DFT results

Task: estimate the r²SCAN result for a (10-12)-oriented surface of hexagonal ordered LaNiSb0.5As0.5 (space group #187) (NiAs termination above La).
Answer: E_vac − EF 3.35 eV

Task: estimate the r²SCAN result for the (10-11) surface of NiAs-type TiAs (space group P63/mmc) (ending in Ti over As).
Answer: E_vac − EF 3.08 eV

Task: estimate the r²SCAN result for the (103) surface of SrPtCuGa2 (space group P4/nmm) (ending in CuGa over Pt).
Answer: E_vac − EF 3.67 eV

Q: What does r²SCAN give for the (110) surface of La6Mg23Sb (space group Fm-3m) (ending in half a plane of Mg over 2 La)?
A: The E_vac − EF is 3.34 eV.